Calculated properties

W₂Co₃PtNi₂ (Pmm2)
functional: DFT-LDA
remark: doubtful: it includes the strain energy of another functional's geometry
formation energy: -0.08 eV/atom

HgCd₆S₇ (R3m)
functional: HSE
formation energy: -0.67 eV/atom

ZrCoGe₂ (P4/nmm)
functional: vdW-DF2
formation energy: -0.34 eV/atom

SrCaZnP₂ (Cmc2₁)
functional: PET-MAD-S 1.6 (machine-learned potential)
formation energy: -1.19 eV/atom

Y3Ni4Sn4 (Immm)
functional: r²SCAN
formation energy: -0.58 eV/atom

Sc₃NiZn₂ (P4/mmm)
functional: GGA-PBEsol
formation energy: -0.43 eV/atom

TaVSe₅ (P1̄)
functional: AM05
remark: doubtful: it includes the strain energy of another functional's geometry
formation energy: -0.50 eV/atom

SrB₂O₃F₂ (P31m)
functional: RPA@r2SCAN
formation energy: -3.19 eV/atom

NaInP (P1̄)
functional: optB88-vdW
remark: doubtful: it includes the strain energy of another functional's geometry
formation energy: -0.34 eV/atom

MoCr4In (F-43m)
functional: DFT-LDA
formation energy: 0.12 eV/atom

CaH₂ (Fm3̄m)
functional: LAK
formation energy: -0.66 eV/atom
lab value: CaH2 (Pnma): formation enthalpy -189 kJ/mol (298.15 K)

BeCu₃S₄ (P4̄3m)
functional: HSE
formation energy: -0.35 eV/atom

BaGe2 (P6/mmm)
functional: r²SCAN
formation energy: -0.54 eV/atom

Sr₂IrGe (R3m)
functional: MACE-MPA-0 (machine-learned potential)
formation energy: -0.49 eV/atom

ZnCdP₈ (P1̄)
functional: HSE
remark: doubtful: it includes the strain energy of another functional's geometry
formation energy: -0.12 eV/atom

TaCo (Pnma)
functional: GGA-PBEsol
formation energy: -0.26 eV/atom